Computed values

Formula, Space group, Case, Method, Remark, Result
Nb-doped WSe2 (10^20.65 cm⁻³) grown at 1100 °C with an anion share of 0.76, -, -, VASP (PBEsol with hybrid band edges), "in holes, at the solubility limit", log10 of the doping limit per cm³ 20.83
Ag5Au3Sn4O12, P-62m, (11-20) surface, r²SCAN, -, surface energy 0.93 J/m²